compound; symmetry; case; functional; remark; defect formation enthalpy ΔHf [eV]
BaSn2O3; No. 29; neutral missing tin atom (site 2 of 2), 24 atoms per supercell, pure elements as reference; hybrid DFT (HSE06); doubtful: it includes the strain energy of another functional's geometry; 2.07